Computed values

iron palladium iridium oxide (FePdIrO6) (P-31c) by r²SCAN+U => V_zz(Ir) 11.5 ×10²¹ V/m², asymmetry parameter η of the Ir EFG tensor 0.00, Ir quadrupolar coupling constant C_Q (absolute value) 226 MHz, highest NQR transition frequency for Ir 113 MHz
La-Ni-Au-Sn compound La2Ni4AuSn3 (P-4m2) by r2SCAN => Au quadrupolar coupling constant C_Q (absolute value) 207 MHz, highest NQR transition frequency for Au 103 MHz
Ba-Sn-Bi compound Ba5Sn2Bi (I4/mcm) by r2SCAN => Sn–Sn nearest-neighbor distance 3.02 Å, distance between the nearest barium and tin atoms 3.61 Å, distance between the nearest barium and bismuth atoms 3.83 Å
Co-Rh compound CoRh (Pmma) by r²SCAN + spin-orbit coupling => MCA constant 0.47 MJ/m³, magneto-crystalline anisotropy energy E_MCA 0.074 meV per magnetic atom, magnetocrystalline anisotropy field μ₀H_A 0.88 T, magnetic hardness parameter κ 0.57, BH_max limit 358 kJ/m³